First-principles data

crystal, symmetry, case, functional, remark, conduction band minimum below the vacuum level [eV], lab value
alpha-SnO, P4/nmm, "sheet, 3 layers", RPBE, -, 3.57, "SnO (P4/nmm): electron affinity 3.8 eV (printed film about 4 nm thick, UPS)"
BiSbSeTe2, Pm, "two-dimensional (2D) nanosheet, 2-layer slab", PBE+D3(BJ), doubtful, 4.35, -
Ti2N2ClBr, Pmm2, "sheet, 2 layers", r2SCAN+rVV10, doubtful, 5.58, -
Ag2GeS3, Cmc21, "(100) surface, 5.8 Å film", PBEsol+D3(BJ), -, 4.12, -
polar orthorhombic HfO2(010), Pca21, 10.1 Å thick film, PBEsol, -, 3.62, HfO2 (phase not stated): electron affinity 2.5 eV
PTeAsSe2, Cm, "sheet, 2 layers", LDA, doubtful, 4.65, -
rock-salt BaTe(110), -, 14.7 Å thick film, PBEsol, -, 2.71, "BaTe (cubic, Fm-3m): electron affinity 1.43 eV (298 K)"
SrIn2SbP, P63mc, "(11-20) surface, 8.8 Å film", PBEsol, -, 3.45, -
BiSbTe3, R3m, "two-dimensional (2D) nanosheet, number of layers: 1", HSEsol, doubtful, 4.44, -
Li2VO3, Cc, "(010) surface, 8.5 Å film", PBE+U, -, 3.88, -
Ga2O3, -, "(100)-cut slab, ca. 12 Å thick, outermost gallium exchanged for indium", rSCAN, -, 4.36, -
PbSnS2(110), Pmc21, 11.9 Å thick film, PBE, -, 3.56, -
As4P3Br3, Cm, "sheet, 1 layer", PBEsol+D3, doubtful, 4.28, -
In2SeS, P3m1, "two-dimensional (2D) nanosheet, number of layers: 1", PBE+D3(BJ), doubtful, 4.54, -
Cd3SSeTe(100), Imm2, 6.6 Å thick film, PBE0@PBE, -, 3.63, -
InTe, -, sheet, PBE, -, 3.73, -
InI, Cmcm, "(001) surface, 11.7 Å film", revTPSS, -, 3.46, -
TiO2(B), C2/m, "(100) surface, 11.7 Å film", PBEsol, -, 4.76, TiO2 (phase not stated): electron affinity 3.9 eV
InGaSb2(11-20), P3m1, 6.7 Å thick film, HSE06, -, 4.24, -
Cd2ZnTe3(100), I-4m2, 4.6 Å thick film, PBE+D3(BJ), -, 3.13, -
BiSbSTe2, -, two-dimensional (2D) nanosheet, r2SCAN, -, 4.37, -
AgCuS(010), Cmcm, 13.4 Å thick film, r2SCAN, -, 4.38, -
zinc-blende CdS(110), -, 10.3 Å thick film, PBE, -, 4.28, CdS (P63mc): electron affinity 4.5 eV (approximate value)
YSc4N5(100), C2/m, 14.1 Å thick film, PBE, -, 3.50, -
MgCdTe2(11-20), R3m, 9.3 Å thick film, PBEsol, -, 3.60, -
MgAl2H8, P-3m1, "two-dimensional (2D) nanosheet, number of layers: 1", r2SCAN, -, 2.79, -
InGaN2(010), Pmc21, 5.9 Å thick film, PBEsol, -, 4.37, -
BiSbSe3, R3m, "two-dimensional (2D) nanosheet, number of layers: 1", revPBE+D3(BJ), doubtful, 4.76, -
Sb2Se2Te, R3m, "sheet, 2 layers", LDA, doubtful, 4.57, -
Ga2TeSe, P-3m1, "sheet, 3 layers", PBE+D3(BJ), doubtful, 3.98, -
WMoO6, Amm2, "two-dimensional (2D) nanosheet, number of layers: 1", rev-vdW-DF2, doubtful, 8.18, -
antifluorite Rb2Se, Fm-3m, "(111) surface, 18.4 Å film", PBEsol, -, 1.31, -